cubic SiGe(110)/cubic GaSb(110) interface; r2SCAN+rVV10; work of separation 1.34 J/m²; shortest distance across 2.41 Å
tetragonal MgF2(110)/rhombohedral ZnPtF6(01-12) interface; r2SCAN+rVV10; work of separation 0.300 J/m²; shortest distance across 2.06 Å; interface dipole -0.272 eV
Rh(001) on CaO(001) (rock salt structure); r2SCAN+rVV10 (remark: this method failed a lab check: a work of adhesion's change between two substrates); work of separation 1.18 J/m²; work of adhesion (at most twice the metal's surface energy) 1.18 J/m²; contact angle 128 degrees
cubic SrO(100)/tetragonal BaTiO3(100) interface; r2SCAN+rVV10; work of separation 1.16 J/m²; shortest distance across 1.88 Å; interface dipole -2.61 eV
P63mc BeO(10-10) on Fm-3m LiBr(100); r2SCAN+rVV10; work of separation 0.342 J/m²; shortest distance across 2.02 Å; interface dipole -0.563 eV
hexagonal VB2(10-12)/cubic RuAl(100) interface; r2SCAN+rVV10; work of separation 6.57 J/m²; shortest distance across 2.16 Å; contact potential -0.768 eV
tetragonal Zr2Si(001)/monoclinic ZrO2(11-1) interface; r2SCAN+rVV10 (remark: this method failed a lab check: work of separation); work of separation 2.38 J/m²
Fm-3m Au(111) on P63mc CdBr2(0001) [4H polytype]; r2SCAN+rVV10 (remark: this method failed a lab check: work of separation); work of separation 0.373 J/m²
rhombohedral Sb2Te3(0001)/rhombohedral Al2O3(0001) interface; r2SCAN+rVV10; work of separation 0.424 J/m²; shortest distance across 3.00 Å; interface dipole -0.717 eV
P2/c ZnWO4(111) on P2/c InTaO4(11-1); r2SCAN+rVV10; work of separation 1.11 J/m²; shortest distance across 2.07 Å; interface dipole 0.347 eV
hexagonal Co(0001)/cubic ZnS(111)B interface, coincidence cell 2; r2SCAN+rVV10 (remark: this method failed a lab check: work of separation); work of separation 1.96 J/m²
cubic NaCl(100)/rhombohedral TlErS2(0001) interface; r2SCAN+rVV10; work of separation 0.150 J/m²; shortest distance across 3.20 Å; interface dipole -0.187 eV